{"formula": "monoclinic Sn2ZrSiO8", "sg": "Cm", "xc": "DFT-r2SCAN", "remark": "doubtful: it includes the strain energy of another functional's geometry", "formation energy [eV per atom]": -2.30}
{"formula": "calcite-type zinc(II) carbonate", "case": "Vac_Zn^× defect, pure-element reservoirs, 40-atom supercell", "xc": "PBEsol+D3(BJ)", "remark": "doubtful: it includes the strain energy of another functional's geometry", "formation energy [eV]": 6.00}
{"formula": "triclinic Ga4In3Al5As12", "sg": "P1", "xc": "PBE+D4", "mean electron effective mass [electron masses]": 0.04}
{"formula": "rhombohedral RhMo", "sg": "R-3m", "case": "Rh_Mo^× defect, biaxial ε∥ = -1% in (0001) ({111} in cubic indices), 32 atoms/cell", "xc": "DFT-r2SCAN", "density of states within about 0.4 eV of the Fermi level [states/eV per atom]": 0.920}